InP (P63mc), on the lattice of InAs by MACE-MPA-0 (machine-learned potential) → lowest optical phonon at the zone centre (negative if imaginary) 64.08 cm⁻¹
rock-salt LaAs, -3% biaxial strain in (001), no Poisson relaxation by MACE-MPA-0 (machine-learned potential) → lowest optical phonon at the zone centre (negative if imaginary) 116.2 cm⁻¹
Li2AuGe (#216) by PBEsol → lowest optical phonon at the zone centre (negative if imaginary) 128.3 cm⁻¹
TaW2MoS8 (#156) by GFN1-xTB (tight binding) → lowest optical phonon at the zone centre (negative if imaginary) 11.86 cm⁻¹
KAg2Cl3 (#71) by r2SCAN → lowest optical phonon at the zone centre (negative if imaginary) -48.69 cm⁻¹, mean electronic relative permittivity 3.524, long-wavelength refractive index (mean over directions) 1.877
CuInSe2 (P3m1) by PBE → lowest optical phonon at the zone centre (negative if imaginary) 35.25 cm⁻¹
GeSn2N4 (P21/m) by PBEsol → lowest optical phonon at the zone centre (negative if imaginary) 61.86 cm⁻¹
ordered Cd0.5Zn0.5O (#156), (0001) biaxial strain, ε = +3% by PET-MAD-S 1.6 (machine-learned potential) → lowest optical phonon at the zone centre (negative if imaginary) 73.96 cm⁻¹